lead-doped P6₃mc GaN with 1.39% substitution on the gallium sublattice (6.1×10²⁰ dopant atoms/cm³), periodically doped with neutral impurities, r2SCAN cell parameters from before doping, excluding SOC
functional: LAK on r2SCAN geometries
remark: not checked against measurements
calculated band centre of the majority-spin Pb s impurity band in the band gap above the VBM: 2.00 eV
calculated onset of the majority-spin Pb s-derived gap state above the VBM: 1.83 eV
calculated highest energy of the majority-spin Pb s-like gap state above the top of the valence band: 2.04 eV
majority-spin in-gap Pb s level occupation: 100 %
majority-spin Pb s gap-level weight on Pb: 31 %